Computed values

[r²SCAN+rVV10] MFM capacitor at V = 0 (film: Pca21 Hf₀.₅Zr₀.₅O₂ (001), both electrodes: MoN (0001) with N termination), 8 cation planes thick, ordered alloy, NiAs-type MoN strained to fit the film, abrupt single-domain model, polarization counted from cubic fluorite, at the interface that the polarization points away from (remark: not checked against measurements; the electrode is strained by up to 8.1%; an electrode reconstructed; the film reconstructed here): Hf(film)–N(electrode) contacts per unit interface area = 3.8 per nm², shortest contact distance between film Hf and electrode N atoms = 2.33 Å, mean interfacial bond length between film Hf and electrode N = 2.33 Å, Zr(film)–Mo(electrode) contacts per unit interface area = 7.6 per nm², shortest contact distance between film Zr and electrode Mo atoms = 3.80 Å, mean interfacial bond length between film Zr and electrode Mo = 3.82 Å
[r²SCAN+rVV10] (001)-oriented polar orthorhombic Hf₀.₅Zr₀.₅O₂ film (space group Pca2_1) between two short-circuited TiN(110) electrodes, 8 cation planes thick, ordered alloy, rock-salt TiN strained to fit the film, abrupt single-domain model, polarization counted from cubic fluorite, at the interface that the polarization points away from (remark: not checked against measurements; the film reconstructed here): Hf(film)–N(electrode) contacts per unit interface area = 3.8 per nm², shortest contact distance between film Hf and electrode N atoms = 2.46 Å, mean interfacial bond length between film Hf and electrode N = 2.70 Å, Zr(film)–Ti(electrode) contacts per unit interface area = 11.4 per nm², shortest contact distance between film Zr and electrode Ti atoms = 2.84 Å, mean interfacial bond length between film Zr and electrode Ti = 3.34 Å